Simulation summary

| compound | symmetry | system | measured | functional | remark | electron affinity [eV] |
|---|---|---|---|---|---|---|
| ordered Hf0.5Zr0.5S2 | C2/m, #12 | nanosheet, 1 ML | - | LDA | - | 5.54 |
| BiSbTe3 | R3m | sheet, 3 layers | - | PBE+D3(BJ) | doubtful | 4.33 |
| 2H-gallium antimonide(10-10) slab | - | 14.9 Å slab | GaSb (F-43m): electron affinity 4.06 eV (approximate value) | r2SCAN | - | 3.98 |
| Cd2PCl(11-20) slab | R3m, #160 | 8.6 Å slab | - | revPBE+D3 | - | 3.55 |
| B2AlP2As(11-20) slab | P3m1, #156 | 7.0 Å slab | - | r2SCAN+D3(BJ) | - | 4.60 |
| WSTe | R3m, #160 | nanosheet, N = 2 layers | - | r2SCAN+rVV10 | doubtful | 5.70 |
| GeSnO4 | Cmmm | (100) surface, 13.1 Å film | - | revPBE+D3 | - | 7.12 |
| In2GaAs3(100) slab | Imm2, #44 | 8.4 Å slab | - | PBEsol | - | 3.99 |
| PtSSe | P21/m | sheet, 2 layers | - | optB88-vdW | - | 4.84 |
| 1T-SnSe2 | P-3m1 | sheet, 2 layers | SnSe2 (P-3m1): electron affinity 5.18 eV (n-type) | LDA | - | 5.62 |
| ilmenite-type magnesium metagermanate(0001) slab | - | 13.8 Å slab | - | PBEsol | - | 2.01 |
| MgPbS2 | Pmmn | (010) surface, 8.5 Å film | - | PBE | - | 3.20 |